First-principles data

Compound & Space group & Case & Functional & Result \\
\hline
Cd$_6$Pb$_2$Se$_7$S & No. 8 & - & r²SCANh & calculated band gap 0.81 eV \\
MoNbSi$_2$C$_4$ & No. 156 & ordered P3m1 structure with 30% unlike-atom pairs & PET-OMat-S (machine-learned potential) & average volume per atom 12.1 Å^3/atom \\
monoclinic TaInO$_4$ & - & uniaxial [100] strain of -2% & HSE06@PBE & calculated direct band gap 5.665 eV \\
CuPtW & No. 107 & - & vdW-DF-cx & electronic density of states near the Fermi level (within about 0.2 eV) 0.480 states/eV per atom; average band velocity magnitude at E$_F$ 4.569 10⁵ m/s \\
Sn$_2$CoAuNi$_8$ & No. 156 & - & r²SCAN & electronic density of states near the Fermi level (within about 0.4 eV) 0.875 states/eV per atom; spin polarization near the Fermi level -25.62 %; largest local magnetic moment (spin contribution) 1.954 Bohr magnetons \\
Ag$_4$Ge$_2$S$_4$TeSe & No. 8 & under biaxial strain of +2% in the (001) plane & r²SCAN & direction-averaged hole mass m$_h$ (harmonic mean) 0.283 m_0; strain energy per atom 4.331 meV atom⁻¹; ⟨σ$_∥$⟩ (tension positive) 1.496 GPa \\
CaIn2Te4 & I422 & -3% biaxial strain in the (001) plane & PET-OMAD-S (machine-learned potential) & average volume per atom 31.0 Å^3/atom \\
CrBaS$_2$ & No. 129 & under biaxial strain of -3% in the (001) plane & WC & electronic density of states near the Fermi level (within about 0.2 eV) 0.167 states/eV per atom; spin polarization near the Fermi level 35.43 %; largest local magnetic moment (spin contribution) 3.523 Bohr magnetons \\
GeCl$_3$ & No. 148 & under 3 GPa & evGW0@r²SCAN & calculated band gap 6.77 eV \\
La$_2$Na$_2$SbCl$_5$ & No. 139 & - & evGW@r²SCAN & calculated direct band gap 0.523 eV \\
ordered Ba0.5Sr0.5SnSe2 & P2/m & - & GGA-PBEsol & formation energy -1.20 eV per atom \\
In$_2$Mg & No. 139 & uniaxial [110] strain of +1.5% & GGA-PBEsol & calculated band gap 0.00 eV \\
Si$_6$C$_5$Sn & No. 156 & under 1 GPa & HSE & electronic density of states near the Fermi level (within about 0.4 eV) 0.175 states/eV per atom \\
Zr2Ir2SnAl & P-6m2 & - & r²SCAN & formation energy -0.77 eV per atom \\
Al$_8$Ag$_2$Ni$_3$Rh$_3$ & No. 123 & - & GGA-PBEsol & electronic density of states near the Fermi level (within about 0.4 eV) 0.406 states/eV per atom; Hill shear modulus 58.16 GPa; Hill-averaged Young's modulus 156.1 GPa; elastic constant C$_{11}$ 275.1 GPa; elastic constant C$_{12}$ 80.86 GPa; elastic constant C$_{13}$ 151.2 GPa \\
HgLiTlTe$_2$ & No. 119 & - & GGA-PBEsol & formation energy -0.42 eV per atom \\